{"formula": "SiO2 on Si0.75Ge0.25(001) strained to Si", "case": "Si dangling bond (backed by two Si and one Ge, a model of the Pb1 centre) near the interface, 1.0 Å into the Si0.75Ge0.25 from interface 1, total charge 0, reaction: Si-H + HF → Si-F + H2", "xc": "r2SCAN meta-GGA", "remark": "one path at one site in one model; the reactants have a lower arrangement; not checked against measurements", "energy of the initial state with respect to a lone neutral passivated site and a free HF molecule [eV]": -0.11}
{"formula": "m-Hf0.5Zr0.5O2 (P21/c)", "case": "film constrained in plane to the (001) net of the polar phase, biaxially strained by -2%, own lowest-energy orientation, alloy modeled by one Hf16Zr16O64 SQS", "xc": "DFT (PBEsol)", "remark": "not checked against measurements", "tr(ε^S)/3 (static, relative)": 18.5, "ε⊥ at constant strain (long axis ∥ film normal, twofold axis in the film plane)": 15.6, "mean optical dielectric constant": 5.17, "minimum principal static dielectric constant (clamped, constant strain)": 15.4, "intermediate principal component of the static permittivity tensor (clamped)": 19.4, "greatest principal value of the static relative permittivity tensor at zero strain change": 20.6}
{"formula": "amorphous Si3N4, surface groups: 4.3 NH2/nm² + 4.3 NH/nm²", "case": "phenol adsorbed, 1.16 nm² surface unit cell", "xc": "transition-state theory on ωB97M-V//r²SCAN+rVV10", "remark": "not checked against measurements; one patch of a glass that a learned potential made; the slab has a lower form", "Arrhenius parameter Ea of molecular desorption at 250 °C [eV]": 1.00, "log10[k_des,mol (s⁻¹)] at 150 °C": 5.9, "log10[k_des,mol (s⁻¹)] at 250 °C": 8.2, "log10[k_des,mol (s⁻¹)] at 350 °C": 9.7, "log10[k_des,mol (s⁻¹)] at 450 °C": 10.8}
{"formula": "α-calcium difluoride", "case": "N_F", "xc": "DD-RSH-CAM", "shortest N–Ca bond length, q = -2 [Å]": 2.18, "off-center distance of the N dopant, charge state -2 [Å]": 0.00}
{"formula": "amorphous oxide with a metal composition of In:Ga:Zn = 2:1:1", "case": "Ga atom (bonded to 4 O; 2.33 Å from the defect) at interstitial H (charge -1; as a hydroxyl; nearest metals Ga at 2.3 Å, Zn at 2.5 Å, In at 2.7 Å, In at 2.8 Å and Zn at 2.8 Å)", "xc": "HSE06 on r²SCAN geometries", "remark": "such values missed their lab check; a learned potential made the glass; it may ionize in a larger cell; metals trap two of the electrons, and in HSE06 such forms are almost never as stable as charge +1; includes a lasting rearrangement of the glass", "quadrupole interaction constant C_Q of the ⁷¹Ga nucleus [MHz]": 23.5}
{"formula": "3C-carborundum", "case": "V_Si-mediated Ge_Si diffusion, path: the lowest for long-range travel, charge 0", "xc": "HSE06 hybrid DFT", "remark": "not checked against measurements", "lowest eigenvalue of the saddle-point elastic dipole tensor relative to the orientation-averaged ground state (positive for lattice expansion) [eV]": 5.1, "intermediate principal value of the saddle-point elastic dipole tensor relative to the orientation-averaged ground state (positive = expansive) [eV]": 12.3, "max. principal value of the migration dipole tensor, transition state minus orientational average of the ground state (> 0 for expansion) [eV]": 31.0}
{"formula": "a bilayer of α-In2Se3 (fourfold side down) on α-In2Se3 (fourfold side up) in AcBbA BaAcB stacking", "case": "sites lettered from the bottom, anions in capitals", "xc": "DFT-LDA", "remark": "not checked against measurements", "VBM relative to the vacuum level above [eV]": -6.479, "conduction band minimum relative to the top vacuum level [eV]": -5.993}
{"formula": "one He atom on freestanding O-doped porous graphene (one C₆ ring removed, O substituting for the 6 rim atoms)", "case": "at the transition state for permeation", "xc": "r²SCAN+rVV10", "harmonic frequency of the adsorbate's highest mode (frozen substrate) [cm-1]": 149, "frozen-sheet ν̃_harm of the 2nd highest guest mode [cm-1]": 115}